| compound | system | method | remark | result |
|---|---|---|---|---|
| non-crystalline In–Ga–Zn oxide with [In]:[Ga]:[Zn] = 3:1:1 | O atom (bonded to 3 In; 3.08 Å from the defect) at interstitial H (charge -1; as a hydroxyl; nearest metals Ga at 2.5 Å, In at 2.6 Å, In at 2.6 Å, Ga at 2.6 Å and In at 3.1 Å) | HSE06 on r2SCAN geometries | such values missed their lab check; a learned potential made the glass; metals trap two of the electrons, and in HSE06 such forms are almost never as stable as charge +1 | quadrupole coupling C_Q of ¹⁷O 4.75 MHz |
| amorphous ternary oxide containing indium and zinc in a mole ratio of 1 to 3 | O atom (bonded to 2 In and 2 Zn; to 3 In and 2 Zn without the defect; 2.79 Å from the defect) at an O vacancy with one H 3.4 Å away (charge -1; as H on metal; the missing O was bonded to 3 In and 1 Zn; the metals nearest to the vacant site are In at 1.7 Å, Zn at 2.0 Å, Zn at 2.2 Å, Zn at 2.7 Å and Zn at 3.0 Å) | DFT (r2SCAN) | such values missed their lab check; a learned potential made the glass; it may ionize in a larger cell; metals trap two of the electrons, and in HSE06 such forms are almost never as stable as charge +1 | quadrupole coupling C_Q of ¹⁷O 2.88 MHz; field-gradient asymmetry η 0.64 |
| non-crystalline In–Ga–Zn oxide with [In]:[Ga]:[Zn] = 1:4:1 | O atom (neighbours Ga at 1.81 Å (which has 4 O), Zn at 1.92 Å (4 O), Ga at 1.97 Å (3 O); 3.49 Å from the defect) at an O vacancy with one H 3.1 Å away (charge -1; as H on metal; the missing O was bonded to 3 Ga; the metals nearest to the vacant site are Ga at 1.6 Å, Ga at 2.3 Å, Ga at 2.6 Å, Ga at 3.0 Å and Zn at 3.2 Å) | LAK on r2SCAN geometries | such values missed their lab check; a learned potential made the glass; it may ionize in a larger cell; metals trap two of the electrons, and in HSE06 such forms are almost never as stable as charge +1; includes a lasting rearrangement of the glass; the sign means little, as η is near 1 | quadrupole coupling C_Q of ¹⁷O -5.23 MHz; field-gradient asymmetry η 0.97 |
| amorphous ternary oxide containing indium and zinc in a mole ratio of 2 to 1 | O atom (bonded to 3 In; 3.96 Å from the defect) at an O vacancy with one H 4.4 Å away (charge -1; as H on metal; the missing O was bonded to 2 In and 2 Zn; the metals nearest to the vacant site are In at 1.8 Å, In at 2.0 Å, Zn at 2.2 Å, Zn at 3.2 Å and In at 3.5 Å) | DFT (r2SCAN) | such values missed their lab check; a learned potential made the glass; the structure isn't a minimum in HSE06; it may ionize in a larger cell; metals trap two of the electrons, and in HSE06 such forms are almost never as stable as charge +1 | quadrupole coupling C_Q of ¹⁷O 4.21 MHz; field-gradient asymmetry η 0.10 |
| amorphous Ga-Zn oxide (Ga:Zn = 5:1) | O atom (bonded to 4 Ga; to 3 Ga without the defect; 3.36 Å from the defect) at interstitial H (charge -1; as a hydroxyl; nearest metals Zn at 2.2 Å, Ga at 2.6 Å, Ga at 2.7 Å, Ga at 2.8 Å and Ga at 2.9 Å) | LAK on r2SCAN geometries | such values missed their lab check; a learned potential made the glass; metals trap two of the electrons; includes a lasting rearrangement of the glass | quadrupole coupling C_Q of ¹⁷O -2.93 MHz |
| amorphous ternary oxide containing indium and gallium in a mole ratio of 2 to 1 | O atom (bonded to 2 In and 1 Ga; 3.56 Å from the defect) at interstitial H (charge -1; as H on metal; nearest metals In at 1.8 Å, In at 2.0 Å, In at 3.0 Å, In at 3.4 Å and Ga at 3.5 Å) | DFT (r2SCAN) | such values missed their lab check; a learned potential made the glass; usually not the lowest form at this charge; includes a lasting rearrangement of the glass | quadrupole coupling C_Q of ¹⁷O 5.09 MHz; field-gradient asymmetry η 0.46 |
| amorphous ternary oxide containing indium and zinc in a mole ratio of 5 to 1 | O atom (bonded to 2 In and 2 Zn at 2.02 to 2.16 Å), defect-free, melt-quenched sample 7 | HSE06 on r2SCAN geometries | such values missed their lab check; a learned potential made the glass | quadrupole coupling C_Q of ¹⁷O 4.53 MHz |
| amorphous ternary oxide containing indium and gallium in a mole ratio of 1 to 2 | O atom (bonded to 1 In and 2 Ga; 3.93 Å from the defect) at interstitial H (charge -1; as a hydroxyl; nearest metals Ga at 2.4 Å, In at 2.6 Å, Ga at 2.7 Å, Ga at 2.8 Å and Ga at 3.1 Å) | HSE06 on r2SCAN geometries | such values missed their lab check; a learned potential made the glass; metals trap two of the electrons, and in HSE06 such forms are almost never as stable as charge +1; includes a lasting rearrangement of the glass | quadrupole coupling C_Q of ¹⁷O 3.14 MHz |
| amorphous In-Ga-Zn oxide (In:Ga:Zn = 2:3:1) | O atom (bonded to 1 In, 1 Ga and 1 Zn; 3.49 Å from the defect) at interstitial H (charge -1; as H on metal; nearest metals Ga at 1.6 Å, Ga at 2.3 Å, Ga at 2.5 Å, Ga at 2.7 Å and Ga at 3.0 Å) | LAK on r2SCAN geometries | such values missed their lab check; a learned potential made the glass; usually not the lowest form at this charge | quadrupole coupling C_Q of ¹⁷O 4.50 MHz |
| amorphous ternary oxide containing indium and zinc in a mole ratio of 1 to 1 | O atom (bonded to 3 In and 1 Zn; 2.43 Å from the defect) at an O vacancy with one H 4.6 Å away (charge -1; as H on metal; the missing O was bonded to 3 In and 1 Zn; the metals nearest to the vacant site are In at 1.7 Å, In at 2.3 Å, In at 2.5 Å, In at 2.5 Å and Zn at 3.5 Å) | DFT (r2SCAN) | such values missed their lab check; a learned potential made the glass; it may ionize in a larger cell; metals trap two of the electrons, and in HSE06 such forms are almost never as stable as charge +1 | quadrupole coupling C_Q of ¹⁷O -1.40 MHz; field-gradient asymmetry η 0.37 |
| amorphous Ga-Zn oxide (Ga:Zn = 1:1) | O atom (bonded to 2 Ga and 2 Zn; 3.38 Å from the defect) at an O vacancy holding two H (charge +2; as one H on metal and a hydroxyl; the missing O was bonded to 2 Ga and 1 Zn; nearest metals Ga at 1.5 Å, Zn at 2.4 Å, Ga at 2.5 Å, Zn at 3.1 Å and Zn at 3.3 Å) | DFT (r2SCAN) | such values missed their lab check; a learned potential made the glass; the sign means little, as η is near 1 | quadrupole coupling C_Q of ¹⁷O -1.93 MHz; field-gradient asymmetry η 0.98 |
| amorphous Ga$_{2}$O$_{3}$ | O atom (bonded to 4 Ga; to 3 Ga without the defect; 1.74 Å from the defect) at an O vacancy (charge +2; the missing O was bonded to 3 Ga; nearest metals Ga at 1.8 Å, Ga at 2.1 Å, Ga at 2.4 Å, Ga at 2.8 Å and Ga at 3.3 Å) | DFT (r2SCAN) | such values missed their lab check; a learned potential made the glass; the structure isn't a minimum in HSE06; includes a lasting rearrangement of the glass | quadrupole coupling C_Q of ¹⁷O 3.28 MHz; field-gradient asymmetry η 0.69 |
| amorphous Ga-Zn oxide (Ga:Zn = 1:5) | O atom (bonded to 2 Ga and 2 Zn; to 2 Ga and 1 Zn without the defect; 3.11 Å from the defect) at interstitial H (charge +1; as a hydroxyl; nearest metals Zn at 2.5 Å, Zn at 2.5 Å, Ga at 2.7 Å, Zn at 2.9 Å and Zn at 3.3 Å) | HSE06 on r2SCAN geometries | such values missed their lab check; a learned potential made the glass | quadrupole coupling C_Q of ¹⁷O -3.81 MHz |
| amorphous ternary oxide containing indium and gallium in a mole ratio of 1 to 5 | O atom (bonded to 1 In and 3 Ga; 2.98 Å from the defect) at an O vacancy with two H 4.0 and 5.8 Å away (charge +2; as one H on metal and a hydroxyl; the missing O was bonded to 3 Ga; the metals nearest to the vacant site are Ga at 2.1 Å, Ga at 2.2 Å, Ga at 2.6 Å, Ga at 2.8 Å and Ga at 3.0 Å) | DFT (r2SCAN) | such values missed their lab check; a learned potential made the glass; includes a lasting rearrangement of the glass | quadrupole coupling C_Q of ¹⁷O 3.20 MHz; field-gradient asymmetry η 0.38 |
| amorphous ternary oxide containing gallium and zinc in a mole ratio of 1 to 2 | O atom (bonded to 1 Ga and 3 Zn; 3.85 Å from the defect) at an O vacancy (charge +2; the missing O was bonded to 1 Ga and 3 Zn; nearest metals Zn at 2.1 Å, Ga at 2.3 Å, Zn at 2.5 Å, Zn at 2.7 Å and Zn at 2.9 Å) | DFT (r2SCAN) | such values missed their lab check; a learned potential made the glass; includes a lasting rearrangement of the glass; the sign means little, as η is near 1 | quadrupole coupling C_Q of ¹⁷O 3.07 MHz; field-gradient asymmetry η 0.90 |
| non-crystalline In–Ga–Zn oxide with [In]:[Ga]:[Zn] = 2:1:3 | O atom (bonded to 3 In; to 3 In and 1 Zn without the defect; 2.60 Å from the defect) at an O vacancy (charge +2; the missing O was bonded to 3 In and 1 Ga; nearest metals In at 2.2 Å, In at 2.3 Å, In at 2.5 Å, Ga at 2.6 Å and Ga at 3.1 Å) | LAK on r2SCAN geometries | such values missed their lab check; a learned potential made the glass | quadrupole coupling C_Q of ¹⁷O 4.31 MHz |
| amorphous ternary oxide containing indium and gallium in a mole ratio of 1 to 1 | O atom (bonded to 1 In and 3 Ga at 1.94 to 2.18 Å), defect-free, melt-quenched sample 6 | HSE06 on r2SCAN geometries | such values missed their lab check; a learned potential made the glass | quadrupole coupling C_Q of ¹⁷O 2.18 MHz |
| amorphous ternary oxide containing indium and gallium in a mole ratio of 3 to 1 | O atom (bonded to 4 In at 2.11 to 2.58 Å), defect-free, melt-quenched sample 7 | DFT (r2SCAN) | such values missed their lab check; a learned potential made the glass | quadrupole coupling C_Q of ¹⁷O 3.48 MHz; field-gradient asymmetry η 0.62 |
| non-crystalline In–Ga–Zn oxide with [In]:[Ga]:[Zn] = 3:2:1 | O atom (bonded to 2 In and 2 Ga; to 1 In and 2 Ga without the defect; 3.78 Å from the defect) at an O vacancy with one H 3.5 Å away (charge -1; as H on metal; the missing O was bonded to 1 Ga and 3 Zn; the metals nearest to the vacant site are Zn at 1.5 Å, Ga at 1.7 Å, Zn at 2.0 Å, In at 3.3 Å and Ga at 3.5 Å) | HSE06 on r2SCAN geometries | such values missed their lab check; a learned potential made the glass; metals trap two of the electrons, and in HSE06 such forms are almost never as stable as charge +1 | quadrupole coupling C_Q of ¹⁷O 3.55 MHz |
| amorphous In$_{2}$O$_{3}$ | O atom (bonded to 3 In at 2.09 to 2.21 Å), defect-free, melt-quenched sample 5 | HSE06 on r2SCAN geometries | such values missed their lab check; a learned potential made the glass | quadrupole coupling C_Q of ¹⁷O 3.69 MHz |
| amorphous In-Ga-Zn oxide (In:Ga:Zn = 5:1:6) | O atom (bonded to 4 Zn; 2.63 Å from the defect) at an O vacancy holding one H (charge +1; as H on metal; the missing O was bonded to 2 In and 2 Zn; nearest metals Zn at 1.7 Å, In at 2.0 Å, In at 2.6 Å, Zn at 2.8 Å and Zn at 3.0 Å) | DFT (r2SCAN) | such values missed their lab check; a learned potential made the glass | quadrupole coupling C_Q of ¹⁷O -2.28 MHz; field-gradient asymmetry η 0.30 |
| amorphous Ga-Zn oxide (Ga:Zn = 2:1) | O atom (bonded to 2 Ga and 2 Zn at 1.85 to 2.24 Å), defect-free, quenched sample 5 | DFT (r2SCAN) | such values missed their lab check; a learned potential made the glass | quadrupole coupling C_Q of ¹⁷O 2.68 MHz; field-gradient asymmetry η 0.27 |
| amorphous In-Ga-Zn oxide (In:Ga:Zn = 10:1:1) | O atom (bonded to 4 In at 2.14 to 2.31 Å), defect-free, quenched sample 5 | DFT (r2SCAN) | such values missed their lab check; a learned potential made the glass | quadrupole coupling C_Q of ¹⁷O 2.75 MHz; field-gradient asymmetry η 0.89 |
| amorphous InGaZnO$_{4}$ generated with a cooling rate of 3 K/ps | O atom (bonded to 2 In and 2 Ga; to 2 In and 1 Ga without the defect; 2.99 Å from the defect) at an O vacancy holding one H (charge -1; as H on metal; the missing O was bonded to 2 In and 2 Zn; nearest metals In at 1.7 Å, Zn at 1.9 Å, In at 2.1 Å, Zn at 2.4 Å and Ga at 3.4 Å) | LAK on r2SCAN geometries | such values missed their lab check; a learned potential made the glass; it may ionize in a larger cell; metals trap two of the electrons, and in HSE06 such forms are almost never as stable as charge +1 | quadrupole coupling C_Q of ¹⁷O -3.45 MHz |